crystal, system, method, remark, result
pristine m-HfO2(-111), "ordered monolayer of the sulfonic acid C6H6O3S (R-SO3H → RSO3* + H*, R = phenyl, H* on a surface anion), 4.58 molecules/nm², 2 per cell", BEEF-vdW on rev-vdW-DF2 geometries, this kind of calculation missed its lab check; such changes were mostly too negative, WF shift vs. uncoated substrate (flat-band vacuum-level step) -1.51 eV
clean (0001) facet of α-phase Al2O3, "ordered monolayer of the phosphonic acid C11H25O4P (R-PO(OH)2 → RPO3H* + H*, R = 11-hydroxyundecyl, H* on a surface anion), 3.41 molecules/nm², 2 per cell", rev-vdW-DF2, "this kind of calculation missed its lab check; such changes were mostly too negative; protons moved, so the layer isn't quite the equation's product; includes a rearrangement of the surface", WF shift vs. uncoated substrate (flat-band vacuum-level step) 0.33 eV
"SiO2(101) (α-cristobalite, 4.9 single Si-OH/nm²)", "ordered monolayer of the silanetriol C12H12O3Si (O-H* + R-Si(OH)3 → O-Si(OH)2R* + H2O, R = biphenyl-4-yl), 2.45 molecules/nm², 1 per cell", rev-vdW-DF2, this kind of calculation missed its lab check; such changes were mostly too negative; the silanes aren't cross-linked, WF shift vs. uncoated substrate (flat-band vacuum-level step) -1.84 eV
clean W(110) single-crystal surface, "ordered monolayer of the alcohol C18H38O (R-OH → RO* + ½ H2, R = octadecyl), 4.72 molecules/nm², 1 per cell", r²SCAN+rVV10 on rev-vdW-DF2 geometries, this kind of calculation missed its lab check; such changes were mostly too negative, coating-induced work function change -2.49 eV
clean Co(0001) single-crystal surface, "ordered monolayer of the phosphonic acid C11H25O3P (R-PO(OH)2 → RPO3H* + ½ H2, R = undecyl), 3.81 molecules/nm², 1 per cell", rev-vdW-DF2, this kind of calculation missed its lab check; such changes were mostly too negative, coating-induced work function change -1.50 eV
clean Cu(111) single-crystal surface, "ordered monolayer of the sulfonic acid C4H10O3S (R-SO3H → RSO3* + ½ H2, R = butyl), 3.64 molecules/nm², 1 per cell", BEEF-vdW on rev-vdW-DF2 geometries, this kind of calculation missed its lab check; such changes were mostly too negative, coating-induced work function change 0.15 eV
clean Mo(110) single-crystal surface, "ordered monolayer of the amine C12H27N (R-NH2 → RNH2*, R = dodecyl), 3.58 molecules/nm², 1 per cell", optB88-vdW on rev-vdW-DF2 geometries, this kind of calculation missed its lab check; such changes were mostly too negative; noisy by about 0.05 eV, coating-induced work function change -2.33 eV
bare anatase TiO2(101), "ordered monolayer of the thiol C11H24OS (R-SH → RS* + H*, R = 11-hydroxyundecyl, H* on a surface anion), 3.45 molecules per nm², 2 per cell", rev-vdW-DF2, "this kind of calculation missed its lab check; such changes were mostly too negative; protons moved, so the layer isn't quite the equation's product", WF shift vs. uncoated substrate (flat-band vacuum-level step) -0.78 eV